DFT-r2SCAN run on Nb4P5 in I4/m, -1% biaxial strain in the (001) plane finished: volume = 16.8 A^3/atom
DFT-PBEsol run on KBaHgBi in F-43m, No. 216 finished: computed minimum direct band gap = 0.966 eV
PET-MAD-S 1.6 (machine-learned potential) run on Cs2SnF6 in Fm-3m, No. 225 finished: volume = 21.3 A^3/atom
r2SCAN+D3(BJ) run on Zr4In2AlGa in Cmmm, No. 65, +2% biaxial strain parallel to (001) finished: DOS near EF (about ±0.4 eV) = 0.611 states/eV per atom, ΔE vs. the undeformed cell = 11.23 meV/atom, mean in-plane stress σ∥ (positive = tensile) = 4.209 GPa
PET-MAD-S 1.6 (machine-learned potential) run on In2GeS5 in P1, No. 1 finished: bulk modulus K = 20 GPa
DFT-HSE06 run on TiPtGa in P6_3/mmc, No. 194 finished: DOS near EF (about ±0.2 eV) = 0.330 states/eV per atom
DFT (LDA) run on rhombohedral ErOF finished: magnetic moment per atom = 1.00 μB/atom
PET-OMat-S (machine-learned potential) run on TiWNi2Si4 in P2/m, No. 10 finished: bulk modulus K = 159 GPa